First-principles data

compound	symmetry	system	theory	remark	result
LaPd4Al intermetallic	Cmmm	Sc_La defect, 1 in 6	PET-OMAD-S (machine-learned potential)	-	substitution energy E_sub 0.52 eV
Mo2SnSe6	Cm	-	r²SCAN+rVV10	-	length of lattice vector a 13.02 Å; unit-cell parameter b 3.423 Å; c-axis lattice parameter 10.35 Å
PtPdNa2K2As4	C2/m	-	r²SCAN	-	energy relative to the composition-weighted average of KNaPdAs2 and KNaPtAs2 in their Cmcm forms -3.147 meV per atom
CuHg2BSe2S2	P1	-	MS1	doubtful: it includes the strain energy of another functional's geometry	energy relative to the composition-weighted average of CuHg2BS4 and CuHg2BSe4 in their I-4 forms 0.047 meV per atom